Crystal, Symmetry, Case, Method, Remark, Result
aluminum nitride, -, "Y-Mg pair (Y_Al–Mg_Al), minimum-energy configuration at every charge state", HSE06, not checked against measurements, "relaxation volume (charge +1, Fermi level at the valence band top) 16.8 Å³; relaxation volume (charge +1, Fermi level at the conduction band bottom) 23.8 Å³; slope of the formation energy with tensile biaxial strain in the (001) plane (charge +1, Fermi level at the valence band top) -331 meV/%; slope of the formation energy with tensile strain under uniaxial stress along [100] (charge +1, Fermi level at the valence band top, minimum over orientations) -134 meV/%; slope of the formation energy with tensile strain under uniaxial stress along [100] (charge +1, Fermi level at the valence band top, maximum over orientations) -97 meV/%"
P on Si's site with added H near the interface of HfO2 on Si(001), -, "3.1 Å into the Si from interface 1, the upper (001) face of Si against HfO2", HSE06, one site in one model; its depth differs with its charge, net spin moment (charge state +2) 0.00 μB
"La:HfO2 in the antipolar Pbca phase, 6.25 cation% La, with compensating V_O on 1.56% of O sites", -, "in-plane cell vectors of the polar phase's (001) plane scaled by +1% biaxial strain, own orientation of lowest energy, one special quasi-random Hf30La2O63 cell", r2SCAN+rVV10, not checked against measurements, energy relative to the polar Pca21 film -14.7 meV per formula unit
In-doped wurtzite GaN with In on 16.7% of cation sites, -, "(0001) layer under equibiaxial strain of -1%, one Ga40In8N48 special quasi-random cell, domain-wall-free polarity inversion through the h-BN-like layered structure", LDA, not checked against measurements, "switching barrier 603.9 meV per formula unit; energy of the reversed state relative to the start, with the dopants left in place 0.2 meV per formula unit; spontaneous polarization (half the charge switched along c) 135.5 μC/cm²"
"SiH2(NHtBu)2 adsorbed on GaN(0001), with OH on three in four of the top Ga atoms and H2O on the rest", -, "adsorbed as the whole molecule, 0.95 per square nanometre", RPBE-D3//r2SCAN+rVV10, "not checked against measurements; the slab has an unscreened polarization field; the surface is metastable, as it has a lower form", adsorption energy (negative if bound) -0.78 eV
"Ge-doped InSb (F-43m, 2.3×10²⁰ cm⁻³, 1.56% of Sb sites substituted)", -, "neutral dopants in a periodic supercell, undoped r2SCAN+rVV10 lattice parameters", r²SCAN, not checked against measurements, change from spin-orbit coupling in the Fermi level's depth in the band (undoped host with as many holes in rigid bands) 0.124 eV
α-aluminium oxide, -, "vacancy-Hf pair (v_Al–Hf_Al), charge 0, spin 1, about C1 symmetry, nucleus: O with 3 Al at 1.87 to 1.93 Å, 3.26 Å from the atom with the most spin", r2SCAN on HSE06 geometries, in a test radical the isotropic part was over 25% off the all-electron value, isotropic ¹⁷O hyperfine coupling a -46.0 MHz; axial ¹⁷O hyperfine coupling b (A∥ = a + 2b) -56.0 MHz
Langmuir–Hinshelwood step N2H4* + I* → NH2NH* + HI* on the (110) surface of Mo precovered with 5.3 I per nm², -, periodic surface cell of 1.12 square nanometres, r2SCAN+rVV10//rev-vdW-DF2, "the same calculation in rev-vdW-DF2 missed its lab check on clean surfaces' barriers; the barrier may be too high, as the path starts above the reactants' lowest state", "reverse activation barrier from the separately adsorbed products 1.01 eV; energy of the transition state less that on the clean surface, both relative to the gas 1.05 eV"
HfF4(100) with a single extra HfF4 formula unit, -, "added Hf atom (originally bonded to 6 F) carrying 4 Br (the surface has 4 F fewer), in-plane supercell area: 1.52 nm2", r2SCAN+rVV10, a state may be metastable, Bader charge of the Hf atom 2.41 e; total Bader charge of the ligands -2.21 e; outward displacement of the Hf atom 0.84 Å; length of the Hf atom's shortest bond to the surface 2.16 Å; number of the Hf atom's remaining bonds to the surface 2
monoclinic HfO2, P21/c, "Y on Hf's site next to a vacancy of O, on the O site with 3 Hf neighbours at a mean 2.08 Å, net spin 0 μB at charge +1 and 1 μB at charge 0, in a metastable form at charge 0", DD-r2SCAN, the host also self-traps holes; such values missed their lab check, vertical emission energy if radiative (hole capture at charge 0) 2.99 eV; vertical photoionization energy (hole release from charge +1) 5.69 eV
4H-silicon carbide, "P6_3mc, No. 186", "Si-Sc pair (Si_C–Sc_Si), 4H polytype, charge 0, spin 1/2, on the quasi-cubic site of C and the quasi-cubic site of Si, about C3v symmetry, nucleus: Si with 4 C at 1.88 to 1.96 Å, 6.77 Å from the atom with the most spin", HSE06, the isotropic part lacks core polarization, isotropic ²⁹Si hyperfine coupling a -10.8 MHz; axial ²⁹Si hyperfine coupling b (A∥ = a + 2b) -1.28 MHz
"EtOH adsorbed on Pt(111), with a quarter layer of O in fcc hollows (2×2)", -, "coverage 0.94 per nm², intact", rev-vdW-DF2, -, shortest bond from adsorbate O to surface Pt 2.33 Å